Computed values

Formula & Space group & Functional & Result \\
\hline
NiPd4Ag & P4/mmm & DFT-r2SCAN & imaginary dielectric function ε$_{2}$ (interband only) at 3 eV 9.9; imaginary dielectric function ε$_{2}$ (interband only) at 5 eV 5.0 \\
rhombohedral Hf$_{2}$V$_{3}$Ru & R$\bar{3}$m & DFT-r2SCAN & imaginary dielectric function ε$_{2}$ (interband only) at 3 eV 17; imaginary dielectric function ε$_{2}$ (interband only) at 5 eV 8.9 \\
monoclinic La$_{4}$NiPt$_{2}$ & C2/m & DFT-r2SCAN & imaginary dielectric function ε$_{2}$ (interband only) at 3 eV 9.2; imaginary dielectric function ε$_{2}$ (interband only) at 5 eV 7.9 \\
orthorhombic Au$_{4}$InSn$_{5}$ & Immm & DFT-r2SCAN & imaginary dielectric function ε$_{2}$ (interband only) at 3 eV 9.7; imaginary dielectric function ε$_{2}$ (interband only) at 5 eV 3.9 \\
MgCuZn4 & Pmma & DFT-r2SCAN & imaginary dielectric function ε$_{2}$ (interband only) at 3 eV 12; imaginary dielectric function ε$_{2}$ (interband only) at 5 eV 2.9 \\
orthorhombic Pd$_{8}$AgSn$_{2}$ & Immm & DFT-r2SCAN & imaginary dielectric function ε$_{2}$ (interband only) at 0.5 eV 96; imaginary dielectric function ε$_{2}$ (interband only) at 0.75 eV 45; imaginary dielectric function ε$_{2}$ (interband only) at 1 eV 30; imaginary dielectric function ε$_{2}$ (interband only) at 1.25 eV 27; imaginary dielectric function ε$_{2}$ (interband only) at 1.5 eV 25; imaginary dielectric function ε$_{2}$ (interband only) at 2 eV 17 \\
monoclinic Ru$_{2}$Rh$_{6}$Pt & C2/m & DFT-r2SCAN & imaginary dielectric function ε$_{2}$ (interband only) at 0.5 eV 278; imaginary dielectric function ε$_{2}$ (interband only) at 0.75 eV 128; imaginary dielectric function ε$_{2}$ (interband only) at 1 eV 78; imaginary dielectric function ε$_{2}$ (interband only) at 1.25 eV 63; imaginary dielectric function ε$_{2}$ (interband only) at 1.5 eV 52; imaginary dielectric function ε$_{2}$ (interband only) at 2 eV 35 \\
hexagonal La$_{2}$Pd$_{6}$P$_{3}$ & P$\bar{6}$2m & DFT-r2SCAN & imaginary dielectric function ε$_{2}$ (interband only) at 3 eV 11; imaginary dielectric function ε$_{2}$ (interband only) at 5 eV 6.6 \\
tetragonal La$_{3}$NiIn$_{11}$ & P4/mmm & DFT-r2SCAN & imaginary dielectric function ε$_{2}$ (interband only) at 0.5 eV 88; imaginary dielectric function ε$_{2}$ (interband only) at 0.75 eV 49; imaginary dielectric function ε$_{2}$ (interband only) at 1 eV 42; imaginary dielectric function ε$_{2}$ (interband only) at 1.25 eV 40; imaginary dielectric function ε$_{2}$ (interband only) at 1.5 eV 34; imaginary dielectric function ε$_{2}$ (interband only) at 2 eV 25 \\
orthorhombic LaPdIn & Pnma & DFT-r2SCAN & imaginary dielectric function ε$_{2}$ (interband only) at 0.5 eV 44; imaginary dielectric function ε$_{2}$ (interband only) at 0.75 eV 40; imaginary dielectric function ε$_{2}$ (interband only) at 1 eV 41; imaginary dielectric function ε$_{2}$ (interband only) at 1.25 eV 37; imaginary dielectric function ε$_{2}$ (interband only) at 1.5 eV 29; imaginary dielectric function ε$_{2}$ (interband only) at 2 eV 19 \\
monoclinic Y$_{4}$GeAsS$_{2}$ & P2/m & DFT-r2SCAN & imaginary dielectric function ε$_{2}$ (interband only) at 3 eV 7.8; imaginary dielectric function ε$_{2}$ (interband only) at 5 eV 7.1 \\
monoclinic CaBi & C2/m & r²SCAN+rVV10 & imaginary dielectric function ε$_{2}$ (interband only) at 0.5 eV 7.1; imaginary dielectric function ε$_{2}$ (interband only) at 0.75 eV 6.2; imaginary dielectric function ε$_{2}$ (interband only) at 1 eV 6.1; imaginary dielectric function ε$_{2}$ (interband only) at 1.25 eV 9.5; imaginary dielectric function ε$_{2}$ (interband only) at 1.5 eV 8.5; imaginary dielectric function ε$_{2}$ (interband only) at 2 eV 16 \\
orthorhombic barium monosilicide & Cmcm & DFT-r2SCAN & imaginary dielectric function ε$_{2}$ (interband only) at 3 eV 13; imaginary dielectric function ε$_{2}$ (interband only) at 5 eV 6.6 \\
hexagonal LaAgSn & P6$_{3}$mc & DFT-r2SCAN & imaginary dielectric function ε$_{2}$ (interband only) at 3 eV 10; imaginary dielectric function ε$_{2}$ (interband only) at 5 eV 7.7 \\
tetragonal CaFe$_{2}$P$_{2}$ & I4/mmm & DFT-r2SCAN & imaginary dielectric function ε$_{2}$ (interband only) at 3 eV 9.6; imaginary dielectric function ε$_{2}$ (interband only) at 5 eV 8.9 \\
Ba3In2Sn4 & C2/m & DFT-r2SCAN & imaginary dielectric function ε$_{2}$ (interband only) at 0.5 eV 15; imaginary dielectric function ε$_{2}$ (interband only) at 0.75 eV 17; imaginary dielectric function ε$_{2}$ (interband only) at 1 eV 21; imaginary dielectric function ε$_{2}$ (interband only) at 1.25 eV 21; imaginary dielectric function ε$_{2}$ (interband only) at 1.5 eV 18; imaginary dielectric function ε$_{2}$ (interband only) at 2 eV 22 \\